Calculated properties

orthorhombic TiGe (Immm) by MS2 -> electronic density of states near the Fermi level (within about 0.2 eV) 0.793 states/eV per atom
tetragonal GaSrN (P4/nmm), -3% strain along [100], no Poisson relaxation by optB88-vdW -> electronic density of states near the Fermi level (within about 0.2 eV) 0.169 states/eV per atom, strain energy 5.795 meV per atom, applied uniaxial stress (σ > 0 for tension) -3.402 GPa
hexagonal Ti₃Zr₃Ge₂As (P6̄2m), +1% biaxial strain parallel to (0001) by r2SCAN+D3(BJ) -> electronic density of states near the Fermi level (within about 0.2 eV) 0.351 states/eV per atom, strain energy 2.250 meV per atom, mean in-plane stress (negative in compression) 2.274 GPa
BaAgCl6 (R-3m) by hybrid DFT (HSE06) -> electronic density of states near the Fermi level (within about 0.2 eV) 0.244 states/eV per atom
tetragonal Zn₂Pt₃Ta (P4/mmm), in the unit cell of VPt₃Zn₂ by DFT (r2SCAN) -> electronic density of states near the Fermi level (within about 0.2 eV) 0.306 states/eV per atom
L10 RhMn (P4/mmm) by HSE12 -> electronic density of states near the Fermi level (within about 0.2 eV) 0.293 states/eV per atom, spin polarisation near the Fermi level -27.69 %, maximum site-projected spin moment 4.361 μB [lab value: ordered moment 2.3 μB (tetragonal CuAu (L1_0) type, for Mn, 77 K, neutron diffraction)]
monoclinic ZnW (P2₁/m) by DFT (r2SCAN) -> electronic density of states near the Fermi level (within about 0.2 eV) 0.299 states/eV per atom, directionally averaged bare plasma frequency 4.257 eV, ρ_0λ averaged over transport directions 17.09 10⁻¹⁶ Ω m²
cubic InRh₂Zn (Fm3̄m), in the unit cell of LiRh₂In by DFT (PBEsol) -> electronic density of states near the Fermi level (within about 0.2 eV) 0.316 states/eV per atom
Sb3P (P-1) by r2SCAN-L -> electronic density of states near the Fermi level (within about 0.2 eV) 0.044 states/eV per atom
hexagonal W₃Ta₂N₅ (P6̄m2) by AM05 -> electronic density of states near the Fermi level (within about 0.2 eV) 0.376 states/eV per atom
TaRh (Cmcm) by DFT (LDA) -> electronic density of states near the Fermi level (within about 0.2 eV) 0.735 states/eV per atom, average Fermi velocity 3.795 10⁵ m/s
tetragonal CdNiYSi₂ (I4̄m2), in the unit cell of YNiZnSi₂ by DFT (PBEsol) -> electronic density of states near the Fermi level (within about 0.2 eV) 0.222 states/eV per atom
orthorhombic PdSb₂ (Pnnm), +2.4% strain along [010], no Poisson relaxation by WC -> electronic density of states near the Fermi level (within about 0.2 eV) 0.414 states/eV per atom, strain energy 7.762 meV per atom, applied uniaxial stress (σ > 0 for tension) 3.946 GPa
rhombohedral AlCu₂Ca (R3̄m) by DFT (LDA) -> electronic density of states near the Fermi level (within about 0.2 eV) 0.446 states/eV per atom, average Fermi velocity 7.290 10⁵ m/s
tetragonal AuTaHf (P4/nmm) by GAM -> electronic density of states near the Fermi level (within about 0.2 eV) 0.855 states/eV per atom
C11b PdTi₂ by MS2 -> electronic density of states near the Fermi level (within about 0.2 eV) 0.601 states/eV per atom, average Fermi velocity 4.426 10⁵ m/s
tetragonal PdCo₂Fe (P4mm) by WC -> electronic density of states near the Fermi level (within about 0.2 eV) 0.813 states/eV per atom, average Fermi velocity 3.578 10⁵ m/s, spin polarisation near the Fermi level -57.49 %, maximum site-projected spin moment 2.757 μB
orthorhombic SnSc₃Te₂ (Immm) by hybrid DFT (HSE06) -> electronic density of states near the Fermi level (within about 0.2 eV) 0.306 states/eV per atom, isotropic shear modulus μ (Hill approximation) 39.80 GPa, VRH Young's modulus 99.63 GPa, ν_H 0.252, longitudinal sound speed in the polycrystalline material 4.644 km s⁻¹, transverse sound velocity v_t of the polycrystalline aggregate 2.675 km s⁻¹
tetragonal GaPd₂LaMg (I4̄m2) by DFT (r2SCAN) -> electronic density of states near the Fermi level (within about 0.2 eV) 0.536 states/eV per atom, directionally averaged bare plasma frequency 4.782 eV, unscreened plasma energy in the basal plane 5.124 eV, bare c-axis plasma frequency ω_p,c 4.011 eV, ρ_0λ averaged over transport directions 13.01 10⁻¹⁶ Ω m², bulk resistivity × MFP, basal plane 11.20 10⁻¹⁶ Ω m²
tetragonal Nb₂TiCN₂ (I4/mmm) by r2SCAN+D3(BJ)+SOC -> electronic density of states near the Fermi level (within about 0.2 eV) 0.333 states/eV per atom
MgAg2Cu (I4/mmm), +2.4% biaxial strain in the (110) plane, other dimensions held by r2SCAN+SOC -> electronic density of states near the Fermi level (within about 0.2 eV) 0.290 states/eV per atom, average Fermi velocity 12.61 10⁵ m/s, strain energy 11.09 meV per atom, mean in-plane stress (negative in compression) 4.431 GPa
rhombohedral CrB₂ (R3̄m) by DFT (PBEsol) -> electronic density of states near the Fermi level (within about 0.2 eV) 0.405 states/eV per atom
monoclinic AlPdTe₄ (C2/m), -0.8% biaxial strain parallel to (001) by DFT (r2SCAN) -> electronic density of states near the Fermi level (within about 0.2 eV) 0.429 states/eV per atom
rhombohedral NiLaSi₂ (R3̄m) by optB86b-vdW -> electronic density of states near the Fermi level (within about 0.2 eV) 0.400 states/eV per atom, average Fermi velocity 5.251 10⁵ m/s
cubic CrMoTi₂ (Fm3̄m) by MVS (remark: not the ground state) -> electronic density of states near the Fermi level (within about 0.2 eV) 0.940 states/eV per atom, average Fermi velocity 3.024 10⁵ m/s, spin polarisation near the Fermi level -20.03 %, maximum site-projected spin moment 3.286 μB
orthorhombic AuTa (Cmme) by DFT (LDA) -> electronic density of states near the Fermi level (within about 0.2 eV) 0.720 states/eV per atom, average Fermi velocity 4.868 10⁵ m/s, directionally averaged bare plasma frequency 6.495 eV, ρ_0λ averaged over transport directions 8.090 10⁻¹⁶ Ω m²
T′-PdLa₂O₄ (I4/mmm) by DFT (r2SCAN) -> electronic density of states near the Fermi level (within about 0.2 eV) 0.457 states/eV per atom
tetragonal PtMo₂Ti₃ (P4/mmm) by MS2 -> electronic density of states near the Fermi level (within about 0.2 eV) 1.019 states/eV per atom
tetragonal Bi₂Pb₄O (I4/mmm) by vdW-DF-cx -> electronic density of states near the Fermi level (within about 0.2 eV) 0.233 states/eV per atom, isotropic shear modulus μ (Hill approximation) 11.20 GPa, VRH Young's modulus 31.25 GPa, C11 88.04 GPa, C12 30.78 GPa, C13 27.67 GPa
tetragonal InPd₅Ge (P4/mmm) by SCAN -> electronic density of states near the Fermi level (within about 0.2 eV) 0.294 states/eV per atom
A15 V₃Si, under uniaxial strain of -0.8% in the [111] direction by AM05 -> electronic density of states near the Fermi level (within about 0.2 eV) 1.532 states/eV per atom, strain energy 0.326 meV per atom, applied uniaxial stress (σ > 0 for tension) -1.229 GPa
W3NbC2N2 (Pmm2), on the lattice of Ta3NbC2N2 by DFT (r2SCAN) -> electronic density of states near the Fermi level (within about 0.2 eV) 0.287 states/eV per atom